Calculated properties

HSE06 on r2SCAN+rVV10 geometries run on a free-standing (112) film of 6 cation layers cut from anatase (I41/amd) TiO2, with 4 H2O taken up on each face per 29 Å² cell (remark: not checked against measurements; these methods wrongly put other TiO2 phases below rutile) finished: energy relative to the bulk rutile (P42/mnm) phase and free H2O at 0 K = -299.1 meV per cation, energy of the crystal that it was cut from relative to the bulk rutile (P42/mnm) phase = -91.7 meV per cation